DFT results

Q: What does r2SCAN+rVV10 give for SrZnSb₂ (space group No. 129)?
A: The E_form is -0.69 eV per atom.

Task: estimate the r2SCAN+rVV10 result for BaSnS₃ (space group No. 15).
Answer: E_form -1.31 eV per atom

Q: What does r2SCAN give for post-spinel NaRu₂O₄?
A: The E_form is -1.29 eV per atom.

Q: What does r2SCAN give for CeNiP₂ (space group No. 119)?
A: The E_form is -1.17 eV per atom.

Q: What does r2SCAN give for Hf₅Mn₄Fe (space group No. 123)?
A: The E_form is -0.03 eV per atom.

Task: estimate the r2SCAN result for TiTaFeRu (space group No. 216).
Answer: E_form -0.38 eV per atom

Q: What does r2SCAN give for LaPdPtIn (space group No. 160)?
A: The E_form is -0.93 eV per atom.

Q: What does r2SCAN+rVV10 give for CsAuUTe₃ (space group No. 63)?
A: The E_form is -0.96 eV per atom.

Task: estimate the r2SCAN result for La₂RhCu₃Sb₄ (space group No. 115).
Answer: E_form -0.65 eV per atom

Task: estimate the r2SCAN result for Ba₂YPt₄Sn₃ (space group No. 115).
Answer: E_form -0.94 eV per atom

Q: What does r2SCAN give for Sc6Sn2As (space group P-62m)?
A: The E_form is -0.79 eV per atom.

Q: What does r2SCAN give for Tl₄CdF₆ (space group No. 167)?
A: The E_form is -2.01 eV per atom.